Simulation summary

Compound  Space group  Case  Functional  Lowest optical phonon at the zone centre (negative if imaginary) [cm⁻¹]
NbHfCo4Si4  Cmmm  +2.4% uniaxial strain along [100], other dimensions held  HSE  112.2